Simulation summary

| Formula | Method | Remark | ΔE_seg (reference: most stable solute site in bulk Ru, negative = segregation favored) [eV] |
|---|---|---|---|
| Nb diffusion along the (112̄2)[11̄00] symmetric tilt grain boundary in hcp Ru | DFT (r2SCAN) | this method missed its lab check | -0.35 |